trigonal Ga6Au2AgLi3O12 (P-31m) was studied in r2SCAN, where its volume equals 10.4 Å³ per atom.

Within r2SCAN+rVV10, monoclinic Th4Ba2LiRbCO3F12 (C2/m) is found to have a volume of 15.2 Å³ per atom.

Within r2SCAN, orthorhombic Na2VO3 (sodium vanadium oxide) (Cmc21) is found to have a volume of 13.8 Å³ per atom.

Within r2SCAN, monoclinic ScGaO3 (scandium gallium oxide) (C2/m) is found to have a volume of 11.8 Å³ per atom.